[DFT-PBEsol] B4 MgSe (remark: without LO-TO splitting): highest-frequency Γ mode without LO–TO splitting = 289 cm⁻¹
[PET-OMat-S (machine-learned potential)] O3RuTi (R3c) (remark: doubtful: it relaxed to a cell whose proportions differ from the given one's by over 8%; without LO-TO splitting): highest-frequency Γ mode without LO–TO splitting = 621 cm⁻¹
[PET-OMat-S (machine-learned potential)] Cd2Hg2SeTe3 (Pmmm) (remark: without LO-TO splitting): highest-frequency Γ mode without LO–TO splitting = 121 cm⁻¹
[DFT-PBEsol] GeI6Zn, nanosheet (remark: without LO-TO splitting): highest-frequency Γ mode without LO–TO splitting = 188 cm⁻¹